First-principles data

Compound  Space group  Case  Functional  Remark  Charge transition level ε(-1/-2) relative to the VBM at +2% biaxial strain in the (001) plane, most favorable defect orientation [eV]
ZnTe  F-43m  vacancy of Zn, in its lowest form at each charge  HSE06  a charge isn't stable at this strain; not checked against measurements  0.387